| compound | system | functional | remark | impurity segregation energy at the most favourable site with respect to a substitutional lattice site in bulk IrAl (negative = exothermic) [eV] |
|---|---|---|---|---|
| Si→Ir substitution (Si in place of Ir) at the Σ3 (112)[1-10] symmetric tilt GB in CsCl-structure IrAl | one solute atom per 0.88 nm² | RPBE | not checked against measurements | -0.99 |